Calculated properties

crystal; symmetry; system; method; result
ZrTa3Nb4; P4/mmm; -; HISS; D(E) averaged from about 0.4 eV below to about 0.4 eV above EF 1.177 states/eV per atom
tetragonal Sn4Pt3RhCa2; P-4m2, no. 115; point defect Rh_Pt^{×} (4-fold site), 30-atom cell; rev-vdW-DF2; D(E) averaged from about 0.4 eV below to about 0.4 eV above EF 0.450 states/eV per atom
cubic WO3; Pm-3m, no. 221; point defect Mn_W, 1 in 8; DFT (r2SCAN); "net magnetic moment of the simulation cell (spin only) 4.993 Bohr magnetons; maximum atom-resolved spin moment 2.570 Bohr magnetons"
tetragonal double perovskite TaYBa2O6; -; point defect Ca_Y, 1 in 4; DFT (r2SCAN); substitution energy 4.19 eV